Computed values

BiGeO₅Sb (No. 8) by PBEsol => Bi₂GeO₅–Sb₂GeO₅ mixing energy (Cmc21 endmembers as reference) 4.620 meV atom⁻¹
ScTi3, (001) film, about 9 Å thick ({0001} on the underlying hexagonal axes), with La for the outermost Sc by v2-sregTM => theoretical electronic band gap 0.00 eV
Pb₃SSe₂ (No. 11), neutral Se vacancy (site 1 of 2), 24-atom supercell by r²SCAN => average outward movement of the atoms coordinating the defect site -0.106 angstrom, max. displacement of host atoms 0.307 angstrom
Ag₃PdSb₄Sr₂ (No. 115), neutral Pd vacancy, 40-atom supercell, referenced to the pure elements by PET-MAD-S 1.6 (machine-learned potential) => E_f 1.04 eV
Cu₂HgS₃SiTe (No. 8) by LDA (remark: doubtful: it includes the strain energy of another functional's geometry) => Cu₂HgSiTe₄–Cu₂HgSiS₄ mixing energy (I4̄2m endmembers as reference) 30.41 meV atom⁻¹
IK₅O₂Pd (No. 123), Sr-on-K substitution (14-fold site), sublattice concentration 1/20 by PBEsol => theoretical largest spacing between adjacent energy levels near the Fermi level 0.468 eV, theoretical highest occupied to lowest unoccupied eigenvalue gap 0.000 eV
Co₅Ga₆Mn (No. 71), (001)-oriented surface, film thickness 18.0 Å by MACE-MPA-0 (machine-learned potential) => specific surface energy 1.43 J/m²
Al₂O₆Sr₃ (No. 139), S-on-O substitution (next to 2 Al), sublattice concentration 1/24 by r²SCAN => substitution energy E_sub 4.70 eV